Computed values

DD-PBE0 on HSE06 geometries predicts that the Hf–N complex (Hf_{Al}–N_{O}) in theta-Al₂O₃ (charge -1, spin 1/2, on the Al site with 6 O at a mean 1.93 Å and the O site with 4 Al at a mean 1.93 Å, about Cs symmetry, nucleus: Al with 6 O at 1.83 to 2.02 Å, 4.44 Å from the atom with the most spin) (remark: the isotropic part lacks core polarization) has an isotropic component of the aluminum-27 hyperfine interaction of 35.5 MHz and a b(²⁷Al) = (A∥ − A_iso)/2 of 1.67 MHz. r2SCAN on HSE06 geometries predicts that the Ti–Y complex (Ti_{Al}–Y_{Al}) in AlN (charge 0, spin 1/2, about Cs symmetry, nucleus: Al with 4 N at 1.87 to 1.90 Å, 3.17 Å from the atom with the most spin, mean of 2 alike) (remark: the isotropic part lacks core polarization) has an isotropic component of the aluminum-27 hyperfine interaction of 16.1 MHz and a b(²⁷Al) = (A∥ − A_iso)/2 of 1.17 MHz.